When AlTiBO5 (space group P2_1/c, no. 14) (spin polarization neglected) is calculated with r2SCAN+U, the volume is 9.1 Å³ per atom. We ran r2SCAN+D3 on Sr2TiTaO6 (space group I4/m, no. 87) and found that its volume is 12.4 Å³ per atom. When Sc2Ti5Ge2N10 (space group P2/m, no. 10) is calculated with r2SCAN+rVV10, the volume is 10.4 Å³ per atom. When CaMg5Ta2O2N6 (space group Pm, no. 6) is calculated with DFT (r2SCAN), the volume is 10.6 Å³ per atom.